Computed values

compound & symmetry & theory & result \\
\hline
rhombohedral FrI2Tl & R-3m, rhombohedral & r²SCAN shifted to the HSE06 gap with spin–orbit coupling & static index of refraction (electronic only) 2.02; optical dielectric constant 4.06; refractive index n (λ = 589 nm) 2.12; long-wavelength refractive-index anisotropy 0.035; birefringence at a wavelength of 589 nm 0.050; ν_d 13 \\
monoclinic BaLiO3Pu & P2_1/m, monoclinic & r²SCAN shifted to the HSE06 gap & static index of refraction (electronic only) 2.14; optical dielectric constant 4.60; refractive index n (λ = 589 nm) 2.23; long-wavelength refractive-index anisotropy 0.253; birefringence at a wavelength of 589 nm 0.245; E_onset (direct absorption, α = 1/μm) 1.65 eV \\
monoclinic BaO6V2 & C2/m, monoclinic & r²SCAN shifted to the HSE06 gap & static index of refraction (electronic only) 2.17; optical dielectric constant 4.72; refractive index n (λ = 589 nm) 2.26; long-wavelength refractive-index anisotropy 0.124; birefringence at a wavelength of 589 nm 0.139; ν_d 18 \\
tetragonal Br2Cs2F4Pt & I4/mmm, tetragonal & r²SCAN+rVV10 shifted to the HSE06 gap & static index of refraction (electronic only) 1.90; optical dielectric constant 3.60; refractive index n (λ = 589 nm) 2.00; long-wavelength refractive-index anisotropy 0.489; birefringence at a wavelength of 589 nm 0.664; E_onset (direct absorption, α = 1/μm) 3.61 eV \\
tetragonal C25H20Cl4O8S4Si & I-4, tetragonal & r²SCAN+rVV10 shifted to the HSE06 gap & static index of refraction (electronic only) 1.77; optical dielectric constant 3.15; refractive index n (λ = 589 nm) 1.82; long-wavelength refractive-index anisotropy 0.004; birefringence at a wavelength of 589 nm 0.010; ν_d 23 \\
monoclinic O3Ra2Rb2 & C2/m, monoclinic & r²SCAN+rVV10 shifted to the HSE06 gap & static index of refraction (electronic only) 1.94; optical dielectric constant 3.75; refractive index n (λ = 589 nm) 2.10; long-wavelength refractive-index anisotropy 0.207; birefringence at a wavelength of 589 nm 0.267; E_onset (direct absorption, α = 1/μm) 2.31 eV \\
rhombohedral AcCl6KLi2 & R3, rhombohedral & r²SCAN+rVV10 shifted to the HSE06 gap & static index of refraction (electronic only) 1.76; optical dielectric constant 3.09; refractive index n (λ = 589 nm) 1.78; long-wavelength refractive-index anisotropy 0.015; birefringence at a wavelength of 589 nm 0.015; ν_d 44 \\
cubic O8Sr6Ti & Fm-3m, cubic & r²SCAN shifted to the HSE06 gap & static index of refraction (electronic only) 1.87; optical dielectric constant 3.49; refractive index n (λ = 589 nm) 1.91; ν_d 27; E_onset (direct absorption, α = 1/μm) 4.78 eV; calculated energy difference ΔE (absorption onset minus band gap) 0.04 eV \\
monoclinic Li2O3Pt & C2/m, monoclinic & r²SCAN shifted to the HSE06 gap & static index of refraction (electronic only) 2.24; optical dielectric constant 5.04; refractive index n (λ = 589 nm) 2.32; long-wavelength refractive-index anisotropy 0.158; birefringence at a wavelength of 589 nm 0.179; ν_d 21 \\
trigonal Cl6NaPbTl & P-31c, trigonal & r²SCAN+rVV10 shifted to the HSE06 gap & static index of refraction (electronic only) 1.93; optical dielectric constant 3.72; refractive index n (λ = 589 nm) 2.00; long-wavelength refractive-index anisotropy 0.038; birefringence at a wavelength of 589 nm 0.038; ν_d 14 \\
monoclinic Ba4Br2Si3 & P2_1/c, monoclinic & r²SCAN+rVV10 shifted to the HSE06 gap & static index of refraction (electronic only) 3.50; optical dielectric constant 12.3; refractive index n (λ = 589 nm) 3.20; long-wavelength refractive-index anisotropy 0.390; birefringence at a wavelength of 589 nm 0.202; E_onset (direct absorption, α = 1/μm) 0.74 eV \\
monoclinic PaRb3Sr2Te6 & C2/m, monoclinic & r²SCAN+rVV10 shifted to the HSE06 gap & static index of refraction (electronic only) 2.30; optical dielectric constant 5.29; refractive index n (λ = 589 nm) 2.56; long-wavelength refractive-index anisotropy 0.074; birefringence at a wavelength of 589 nm 0.137; E_onset (direct absorption, α = 1/μm) 2.57 eV \\
orthorhombic AgCl5K2Sr & Cmc2_1, orthorhombic & r²SCAN+rVV10 shifted to the HSE06 gap & static index of refraction (electronic only) 1.68; optical dielectric constant 2.82; refractive index n (λ = 589 nm) 1.70; long-wavelength refractive-index anisotropy 0.013; birefringence at a wavelength of 589 nm 0.015; ν_d 43 \\
La2WO6 & P2/c & r²SCAN shifted to the HSE06 gap & static index of refraction (electronic only) 2.11; optical dielectric constant 4.44; refractive index n (λ = 589 nm) 2.16; long-wavelength refractive-index anisotropy 0.078; birefringence at a wavelength of 589 nm 0.090; ν_d 30 \\
monoclinic Cs2O5Rb4Zn2 & C2/m, monoclinic & r²SCAN shifted to the HSE06 gap & static index of refraction (electronic only) 1.78; optical dielectric constant 3.16; refractive index n (λ = 589 nm) 1.83; long-wavelength refractive-index anisotropy 0.063; birefringence at a wavelength of 589 nm 0.089; ν_d 17 \\
RbEuP4O12 & P21/c & r²SCAN shifted to the HSE06 gap & static index of refraction (electronic only) 1.58; optical dielectric constant 2.49; refractive index n (λ = 589 nm) 1.59; long-wavelength refractive-index anisotropy 0.024; birefringence at a wavelength of 589 nm 0.029; ν_d 51 \\
orthorhombic H3NiO7STb & P2_12_12_1, orthorhombic & r²SCAN+U shifted to the HSE06 gap & static index of refraction (electronic only) 1.68; optical dielectric constant 2.83; refractive index n (λ = 589 nm) 1.70; long-wavelength refractive-index anisotropy 0.010; birefringence at a wavelength of 589 nm 0.011; ν_d 65 \\
rhombohedral Ag5ClI4 & R3m, rhombohedral & r²SCAN+rVV10 shifted to the HSE06 gap & static index of refraction (electronic only) 2.11; optical dielectric constant 4.47; refractive index n (λ = 589 nm) 2.25; long-wavelength refractive-index anisotropy 0.014; birefringence at a wavelength of 589 nm 0.013; E_onset (direct absorption, α = 1/μm) 2.27 eV \\
ZnSbO2Cl & P21/m & r²SCAN+rVV10 shifted to the HSE06 gap & static index of refraction (electronic only) 2.10; optical dielectric constant 4.41; refractive index n (λ = 589 nm) 2.16; long-wavelength refractive-index anisotropy 0.116; birefringence at a wavelength of 589 nm 0.129; ν_d 25 \\
monoclinic Ac3O6Pt & P2/m, monoclinic & r²SCAN shifted to the HSE06 gap & static index of refraction (electronic only) 2.25; optical dielectric constant 5.05; refractive index n (λ = 589 nm) 2.05; long-wavelength refractive-index anisotropy 0.375; birefringence at a wavelength of 589 nm 0.261; E_onset (direct absorption, α = 1/μm) 1.65 eV \\
trigonal BiCdCl6Fr & P312, trigonal & r²SCAN+rVV10 shifted to the HSE06 gap & static index of refraction (electronic only) 1.78; optical dielectric constant 3.18; refractive index n (λ = 589 nm) 1.83; long-wavelength refractive-index anisotropy 0.013; birefringence at a wavelength of 589 nm 0.016; ν_d 24 \\
Rb2KCo2F7 & Imm2 & r²SCAN+U shifted to the HSE06 gap & static index of refraction (electronic only) 1.49; optical dielectric constant 2.23; refractive index n (λ = 589 nm) 1.50; long-wavelength refractive-index anisotropy 0.001; birefringence at a wavelength of 589 nm 0.001; ν_d 79 \\
tetragonal CoMn2O4 & I4_1/amd, tetragonal & r²SCAN+U shifted to the HSE06 gap & static index of refraction (electronic only) 2.18; optical dielectric constant 4.76; refractive index n (λ = 589 nm) 2.30; long-wavelength refractive-index anisotropy 0.309; birefringence at a wavelength of 589 nm 0.335; E_onset (direct absorption, α = 1/μm) 2.72 eV \\
trigonal O6Rb3Sb2Y & P-3m1, trigonal & r²SCAN shifted to the HSE06 gap & static index of refraction (electronic only) 1.85; optical dielectric constant 3.42; refractive index n (λ = 589 nm) 1.90; long-wavelength refractive-index anisotropy 0.071; birefringence at a wavelength of 589 nm 0.088; ν_d 22 \\
monoclinic Ba2PdS6U & C2/m, monoclinic & r²SCAN+rVV10 shifted to the HSE06 gap & static index of refraction (electronic only) 3.04; optical dielectric constant 9.27; refractive index n (λ = 589 nm) 3.54; long-wavelength refractive-index anisotropy 0.210; birefringence at a wavelength of 589 nm 0.814; E_onset (direct absorption, α = 1/μm) 1.54 eV \\
triclinic K4O21Te2U5 & P-1, triclinic & r²SCAN shifted to the HSE06 gap & static index of refraction (electronic only) 1.89; optical dielectric constant 3.56; refractive index n (λ = 589 nm) 1.93; long-wavelength refractive-index anisotropy 0.082; birefringence at a wavelength of 589 nm 0.075; ν_d 25 \\
triclinic (H3O)Br·2H2O & P1, triclinic & r²SCAN+rVV10 shifted to the HSE06 gap & static index of refraction (electronic only) 1.57; optical dielectric constant 2.45; refractive index n (λ = 589 nm) 1.58; long-wavelength refractive-index anisotropy 0.051; birefringence at a wavelength of 589 nm 0.053; ν_d 46 \\
monoclinic LaO6OsSr2 & P2_1/c, monoclinic & r²SCAN shifted to the HSE06 gap & static index of refraction (electronic only) 2.13; optical dielectric constant 4.52; refractive index n (λ = 589 nm) 2.23; long-wavelength refractive-index anisotropy 0.024; birefringence at a wavelength of 589 nm 0.057; E_onset (direct absorption, α = 1/μm) 2.85 eV \\
orthorhombic InMg2N4V & Pmn2_1, orthorhombic & r²SCAN shifted to the HSE06 gap & static index of refraction (electronic only) 2.39; optical dielectric constant 5.69; refractive index n (λ = 589 nm) 2.51; long-wavelength refractive-index anisotropy 0.104; birefringence at a wavelength of 589 nm 0.134; ν_d 15 \\
monoclinic P4Si2Sr3 & C2/c, monoclinic & r²SCAN+rVV10 shifted to the HSE06 gap & static index of refraction (electronic only) 2.80; optical dielectric constant 7.82; refractive index n (λ = 589 nm) 3.34; long-wavelength refractive-index anisotropy 0.167; birefringence at a wavelength of 589 nm 0.345; E_onset (direct absorption, α = 1/μm) 2.00 eV \\
Cs8I3Br5 & R-3m & r²SCAN+rVV10 shifted to the HSE06 gap & static index of refraction (electronic only) 1.66; optical dielectric constant 2.74; refractive index n (λ = 589 nm) 1.68; long-wavelength refractive-index anisotropy 0.002; birefringence at a wavelength of 589 nm 0.002; ν_d 32 \\
monoclinic Cs3Te3Ti & C2/m, monoclinic & r²SCAN+rVV10 shifted to the HSE06 gap & static index of refraction (electronic only) 2.13; optical dielectric constant 4.54; refractive index n (λ = 589 nm) 2.34; long-wavelength refractive-index anisotropy 0.138; birefringence at a wavelength of 589 nm 0.251; E_onset (direct absorption, α = 1/μm) 2.00 eV \\